{"compound": "HfBiSb", "space_group": "#129", "system": "(1,1) superlattice", "method": "vdW-DF", "bulk modulus [GPa]": 70}